* Pd2Ni2SiGe3 (Pm): SevenNet-0 (machine-learned potential) formation enthalpy -0.43 eV atom⁻¹
* ordered In0.2Sc0.8N (I4/m): DFT-HSE06 theoretical band gap 2.02 eV